DFT results

We ran r²SCAN+rVV10//rev-vdW-DF2 on the reaction SiH3Cl* → SiH3* + Cl* on Ni/Si-terminated NiSi(111) precovered with 8.6 CO per nm² (1.16 nm² cell) (remark: the same calculation in rev-vdW-DF2 missed its lab check on clean surfaces' barriers; the barrier may be too high, as the path starts above the reactants' lowest state; the surface itself rearranges; the layer rearranges into a higher form than its reference, and a lower one may exist) and found that its energy of the transition state relative to the gas-phase reactant is 1.89 eV. When the reaction CH3CH2I* → CH3CHI* + H* on Mo(110) precovered with 1.7 PhEt per nm² (1.75 nm² cell, PhEt: ethylbenzene) is calculated with r²SCAN+rVV10//rev-vdW-DF2 (remark: the same calculation in rev-vdW-DF2 missed its lab check on clean surfaces' barriers; the barrier may be far too high, as the path may not begin at the reactant's lowest pose; the layer rearranges into a higher form than its reference, and a lower one may exist; the search may have missed a lower arrangement of the layer; the path may rise further; any barrier to entering the layer is left out; only an estimate, as no saddle converged; further bonds break past the saddle; the top lies below the separated reactants or products), the energy of the transition state relative to the gas-phase reactant is -0.88 eV. When the reaction Rh(acac)(CO)2* → Rh(CH3C(O)CHC(CH2)O)(CO)2* + H* on Rh(211) precovered with 11.2 B per nm² (1.78 nm² cell, acac: acetylacetonate) is calculated with r²SCAN+rVV10//rev-vdW-DF2 (remark: the same calculation in rev-vdW-DF2 missed its lab check on clean surfaces' barriers; the slab's lower magnetic state isn't used), the energy of the transition state relative to the gas-phase reactant is -3.41 eV. We ran RPBE//rev-vdW-DF2 on the reaction AlH3(N(CH3)3)* → AlH3* + N(CH3)3* on Al/Rh-terminated RhAl(110) precovered with 15.8 Rh per nm² (1.01 nm² cell) (remark: only an estimate, as no saddle converged) and found that its energy of the transition state relative to the gas-phase reactant is -0.57 eV. When the reaction Mo(C6H6)2* → Mo(cyclo[CCHCHCHCHCH])(C6H6)* + H* on Si-terminated tetragonal MoSi2(112) precovered with 3.6 N(CH3)2 per nm² (1.65 nm² cell) is calculated with RPBE//rev-vdW-DF2 (remark: the surface itself rearranges), the energy of the transition state relative to the gas-phase reactant is 3.56 eV. When the reaction N2H4* → 2 NH2* on Ru(10-15) precovered with 1.8 (Cp) per nm² (1.69 nm² cell) is calculated with RPBE//rev-vdW-DF2 (remark: any barrier to entering the layer is left out), the energy of the transition state relative to the gas-phase reactant is -0.44 eV. When the reaction Ir(MeCp)(cod)* → Ir(cyclo[CCH2CH2CHCHCH2CH2CH])(MeCp)* + H* on Ir(211) precovered with 7.7 CO per nm² (1.82 nm² cell, cod: 1,5-cyclooctadiene) is calculated with RPBE//rev-vdW-DF2, the energy of the transition state relative to the gas-phase reactant is 5.20 eV. When the reaction Ru(EtCp)2* → Ru(cyclo[C(CHCH3)CHCHCHCH])(EtCp)* + H* on Al-terminated RuAl(100) precovered with 22.3 Ru per nm² (1.61 nm² cell) is calculated with optB88-vdW//rev-vdW-DF2 (remark: the same calculation in rev-vdW-DF2 missed its lab check on clean surfaces' barriers; the search may have missed a lower arrangement of the layer), the energy of the transition state relative to the gas-phase reactant is -5.00 eV. When the dissociation of adsorbed SiCl₂ into adsorbed SiCl and Cl on Co/Si-terminated CoSi(100) with 10.2 preadsorbed O atoms per nm² (1.17 nm² cell) is calculated with RPBE//rev-vdW-DF2 (remark: the saddle has no imaginary mode on a rigid slab; the surface itself rearranges; counts from the reactant's rearranged layer; may include a further rebuilding of the surface; any barrier to entering the layer is left out; the top lies below the separated reactants or products), the energy of the transition state relative to the gas-phase reactant is -1.19 eV. We ran rev-vdW-DF2 on the surface reaction WCl₅* → WCl₄* + Cl* on silicon-terminated tetragonal WSi₂(112) precovered with 4.8 CH₃/nm² (1.24 nm² cell) (remark: this method missed its lab check on clean surfaces' barriers; the surface itself rearranges; the layer rearranges into a higher form than its reference, and a lower one may exist; getting through the layer probably has a higher barrier) and found that its energy of the transition state relative to the gas-phase reactant is 0.17 eV. We ran optB88-vdW//rev-vdW-DF2 on the reaction Si2Cl6* → 2 SiCl3* on Si-terminated CoSi2(111) precovered with 3.4 acac per nm² (1.49 nm² cell, acac: acetylacetonate) (remark: the same calculation in rev-vdW-DF2 missed its lab check on clean surfaces' barriers; the layer has a lower arrangement that the search missed; counts from the reactant's rearranged layer; the top may be too high, as its layer is in a higher form than the reactant's; the barrier may be too low, as DFT didn't follow the whole path) and found that its energy of the transition state relative to the gas-phase reactant is 0.29 eV. When the reaction Al(CH3CH(CH2)CH3)3* → Al(CH3CH(CH2)CH3)2* + CH3CH(CH2)CH3* on Al-terminated θ-CuAl2(001) precovered with 1.6 Me-amd per nm² (1.83 nm² cell, Me-amd: N,N'-dimethylacetamidinate) is calculated with RPBE//rev-vdW-DF2, the energy of the transition state relative to the gas-phase reactant is 1.30 eV. We ran optB88-vdW//rev-vdW-DF2 on the reaction Ti(CH3)2Cp2* → Ti(CH3)Cp2* + CH3* on Si-terminated C54-TiSi2(111) precovered with 17.6 Ti per nm² (1.82 nm² cell) (remark: the same calculation in rev-vdW-DF2 missed its lab check on clean surfaces' barriers; the program warned about an electronic state; a lower path, on which other bonds change too, may exist; only an estimate, as no saddle converged) and found that its energy of the transition state relative to the gas-phase reactant is -2.36 eV. When the bond scission step AlH(CH₃)₂* → Al(CH₃)₂* + H* on the Al/Co-terminated (110) facet of CoAl decorated with Al adatoms at 14.3 nm⁻² (0.91 nm² cell) is calculated with RPBE//rev-vdW-DF2, the energy of the transition state relative to the gas-phase reactant is -1.02 eV and the energy of the transition state less that on the clean surface, both relative to the gas is 0.77 eV. We ran optB88-vdW//rev-vdW-DF2 on the reaction RuCl₄* → RuCl₃* + Cl* on Ru/Si-terminated CsCl-type RuSi(110) with 16.5 Ru per nm² preadsorbed (0.97 nm² cell) (remark: the same calculation in rev-vdW-DF2 missed its lab check on clean surfaces' barriers; the program warned about an electronic state) and found that its energy of the transition state relative to the gas-phase reactant is -6.92 eV and its energy of the transition state less that on the clean surface, both relative to the gas is -3.05 eV.